First-principles data

Within DFT (r2SCAN), InFe$_2$La$_2$ in Immm, No. 71 is found to have a lanthanum 5d density of states at the Fermi energy per eV per lanthanum atom of 0.60, a lanthanum 4f density of states at the Fermi energy per eV per lanthanum atom of 0.083, an iron 3d density of states at the Fermi energy per eV per iron atom of 0.82, an indium 5s density of states at the Fermi energy per eV per indium atom of 0.020 and an indium 5p density of states at the Fermi energy per eV per indium atom of 0.44.
DyCo5P3 in Pnma was studied in DFT (r2SCAN), where its net magnetic moment excluding 4f moments equals 0.00 μB per formula unit.
Within r2SCAN+rVV10, ScCe$_2$Cs$_3$Te$_6$ in C2/m, No. 12 is found to have a magnitude of the Ce spin magnetic moment with spin-orbit coupling of 1.04 μ_B.
Within DFT (r2SCAN), GaCdTlF$_6$ in Imma, No. 74 is found to have a d$_{NN}$(Ga–F) of 1.87 Å, a d$_{NN}$(Cd–F) of 2.15 Å and a d$_{NN}$(Tl–F) of 2.93 Å.
LaCo2Ga2 in Fmmm was studied in DFT (r2SCAN), where its shortest Co–Co bond length equals 2.25 Å, its d$_{NN}$(Co–Ga) equals 2.50 Å and its d$_{NN}$(La–Co) equals 3.03 Å.
Within DFT (r2SCAN), PtIr$_2$Nb in P4/mmm, No. 123 is found to have a mean atoms-in-molecules (AIM) charge on Nb of 1.68 e, a mean atoms-in-molecules (AIM) charge on Ir of -0.53 e and a mean atoms-in-molecules (AIM) charge on Pt of -0.63 e.
Within DFT (r2SCAN), Sn$_4$Pt$_3$NiLa$_2$ in P-4m2, No. 115 is found to have a plasma frequency of 4.15 eV, a Fermi-surface rms average of v$_F$ of 5.02 ×10⁵ m/s, a ρλ of 15.3 ×10⁻¹⁶ Ω m², a lowest Drude plasma frequency of 2.69 eV, a ħω_p (max) of 4.71 eV and a resistivity–mean free path product along the best axis of 12.1 ×10⁻¹⁶ Ω m².
Within DFT (r2SCAN), Na$_3$Cs$_2$Cl$_5$ in Immm, No. 71 is found to have a band gap E$_g$ neglecting spin-orbit coupling (r2SCAN) of 5.06 eV.
FeMg$_2$BiO$_6$ in R3, No. 146 was studied in r2SCAN+U shifted to the HSE06 gap, where its long-wavelength refractive index equals 2.17, its clamped-ion dielectric permittivity ε(∞) equals 4.71, its refractive index n (λ = 589 nm) equals 2.30, its static electronic birefringence equals 0.040, its optical anisotropy Δn (589 nm) equals 0.038 and its optical absorption edge at 1 μm⁻¹ (direct transitions only) equals 3.06 eV.
Sr2LaNpP4 in P2/m was studied in r2SCAN+rVV10, where its mean atoms-in-molecules (AIM) charge on Sr equals 1.43 e, its mean atoms-in-molecules (AIM) charge on La equals 1.69 e, its mean atoms-in-molecules (AIM) charge on Np equals 1.73 e and its mean atoms-in-molecules (AIM) charge on P equals -1.57 e.
Within r2SCAN+rVV10, Pu$_3$CrK$_4$S$_8$ in R-3m, No. 166 is found to have an E$_{form}$ of -1.75 eV/atom.
Co$_2$ScB$_4$ in Immm, No. 71 was studied in DFT (r2SCAN), where its ρλ figure of merit along the worst transport axis equals 50.7 ×10⁻¹⁶ Ω m².
Within DFT (r2SCAN), Ni$_2$MgAs in Cmcm, No. 63 is found to have an E$_{form}$ of -0.32 eV/atom.
Within GW (G0W0@r2SCAN), ilmenite-type SnMnO$_3$ in R-3, No. 148 is found to have a calculated E$_{gap}$ of 2.52 eV.
Au$_2$GeTe$_2$ in P2$_1$/c, No. 14 was studied in r2SCAN+rVV10, where its K$_0$ equals 29 GPa.
Within DFT (r2SCAN), Ag3AuIn3O8 in P-1 is found to have a magnitude of the Au spin magnetic moment with spin-orbit coupling of 0.29 μ_B.
Within r2SCAN+U, Sr3LaTi2O8 in P1 is found to have a largest local spin moment inside an integration sphere of 0.56 μ_B.
Within DFT (r2SCAN), GaIn$_2$Ti$_3$ in Cmmm, No. 65 is found to have a Ti 3d orbital occupancy per atom of 2.9, an occupied Ti 3d band center relative to the Fermi level of -1.33 eV, an In 5s orbital occupancy per atom of 1.1, an occupied In 5s band center relative to the Fermi level of -6.36 eV, an In 5p orbital occupancy per atom of 2.4 and an occupied In 5p band center relative to the Fermi level of -3.22 eV.
Within DFT (r2SCAN), scheelite YLiF$_4$ is found to have a m$_h$* (ab plane) of 15 m_e and a c-axis hole effective mass of 7.7 m_e.
Within DFT (r2SCAN), GdDyO2(OH)2 in Pm is found to have a density of states effective mass for electrons of 0.57 m_e, a CB effective density of states at room temperature of 1.1e+19 cm^-3, an E(next same-spin CB) − E(lowest CB) of 0.45 eV, a valence-band hole effective mass of 1.9 m_e, a hole DOS mass m$_{dh}$ of 2.5 m_e and a N$_V$ (300 K) of 9.9e+19 cm^-3.
PuLi$_2$N$_2$ in P-3m1, No. 164 was studied in DFT (r2SCAN), where its mean Bader atomic volume of lithium equals 3.2 Å^3, its mean Bader atomic volume of plutonium equals 16.8 Å^3 and its mean Bader atomic volume of nitrogen equals 17.4 Å^3.
FeCaF$_4$ in I4/mcm, No. 140 was studied in hybrid DFT (HSE06), where its calculated min. direct gap equals 4.09 eV.
ErCo(CN)$_6$·4H$_2$O in Cmcm, No. 63 was studied in r2SCAN+rVV10, where its d$_{NN}$(O–H) equals 0.97 Å, its d$_{NN}$(C–N) equals 1.16 Å, its d$_{NN}$(Co–C) equals 1.86 Å and its d$_{NN}$(Er–O) equals 2.29 Å.
ZrV3O9 in Cc was studied in r2SCAN+U, where its density of states effective mass for electrons equals 0.78 m_e, its CB effective density of states at room temperature equals 1.7e+19 cm^-3, its E(next same-spin CB) − E(lowest CB) equals 0.43 eV, its energy of the opposite-spin conduction band minimum above the CBM equals 0.29 eV, its valence-band hole effective mass equals 8.0 m_e and its hole DOS mass m$_{dh}$ equals 5.6 m_e.